Computed values

Within r²SCAN+rVV10, a (010)-oriented surface of Fe2CoNi [Cm] (7.5 Å thick layer) is found to have a net spin moment of 2.11 μB per atom. Within WC, the (0001) surface of Fe3Sn [P63/mmc] (4.3 Å film) is found to have a net spin moment of 1.87 μB per atom. Ti2TaVO8 [Pmm2] was studied in PBE, where its net spin moment equals 0.13 μB per atom. Within revPBE, a (001)-oriented surface of tetragonal rutile VO2 (5.6 Å thick layer) is found to have a net spin moment of 0.33 μB per atom.